Calculated properties

Rh thermal ALD on Rh(111) with Rh(CH₂CHCH₂)₃ as the precursor and N₂O as the co-reactant, doses: 10 Pa for 2 s then 100 Pa for 10 s, with 5 s purges by a mean-field microkinetic model on RPBE//rev-vdW-DF2 (worse than guessing on published processes) (remark: this model missed its lab check; the model has no sink for the precursor's carbon, so any that stays limits growth; no growth of Rh; that may be false, as this functional puts deposition too far uphill) => net Rh gain per ALD cycle at a substrate temperature of 100 °C 0.00 atoms/nm², net Rh gain per ALD cycle at a substrate temperature of 200 °C 0.00 atoms/nm², net Rh gain per ALD cycle at a substrate temperature of 300 °C 0.00 atoms/nm², net Rh gain per ALD cycle at a substrate temperature of 400 °C 0.00 atoms/nm²